Formula, Case, Theory, Remark, Result
"monolayer SnSSe on monolayer SnS2, S-Sn-Se from the bottom, in AbC CbA stacking", "sites labeled bottom to top, uppercase for anions and lowercase for cations, strained to the same lattice parameter", r2SCAN+rVV10, not checked against measurements, energy referenced to the AbC AcB stacking order 76.15 meV per unit cell; interlayer distance between facing atomic planes 3.782 Å; potential step (top vacuum minus bottom vacuum) 300.2 mV
a bilayer of HfSSe (Se-Hf-S from the bottom) on SnS2 midway between AbC AcB and AbC BaC stacking, "sites lettered from the bottom, anions in capitals, strained to a common lattice", optB86b-vdW, not checked against measurements; sensitive to the choice of valence shells, energy referenced to the AbC AcB stacking order 10.95 meV per unit cell; interlayer distance between facing atomic planes 3.148 Å